{"formula": "GaAs(100)-(2×2), ending in As dimers with one H each", "case": "surface As atom (bonded to H, As and 2 Ga; 0.4 Å below the surface's top heavy atom; one of 4 alike)", "xc": "r2SCAN+rVV10", "As-H bond distance [angstrom]": 1.51, "bond length d(As-As) [angstrom]": 2.49, "As-Ga bond distance [angstrom]": 2.51}
{"formula": "bare NiSi(010), in the setting Pnma, whose b is the shortest axis", "case": "As atom (bonded to 3 H, and to Ni of the surface) of intact adsorbed AsH3, coverage 0.89 per nm²", "xc": "r2SCAN+rVV10", "remark": "the thin slab distorts; the surface is metastable, as it has a lower form; at best metastable, as a reacted form is lower", "As-H bond distance [angstrom]": 1.51, "arsenic–nickel bond distance to the surface [angstrom]": 2.33, "height relative to the topmost heavy atom of the surface before adsorption [angstrom]": 2.4}
{"formula": "bare (100)-oriented germanium surface with asymmetric dimers in a primitive (2×2) pattern", "case": "As atom (in AsH2; bonded to 2 H, and to Ge of the surface) of reacted AsH3 (split into AsH2 (on Ge) and H (on Ge)), adsorbate coverage of 0.78 per nm²", "xc": "r2SCAN+rVV10", "remark": "other products may be lower", "As-H bond distance [angstrom]": 1.52, "arsenic–germanium bond distance to the surface [angstrom]": 2.46, "height relative to the topmost heavy atom of the surface before adsorption [angstrom]": 1.8}
{"formula": "gaseous arsine (AsH3)", "case": "As atom (bonded to 3 H), molecule in isolation", "xc": "r2SCAN+rVV10", "As-H bond distance [angstrom]": 1.52}